compound; symmetry; functional; bulk modulus B_0 [GPa]
rhombohedral silver bifluoride; R-3m; PBEsol; 46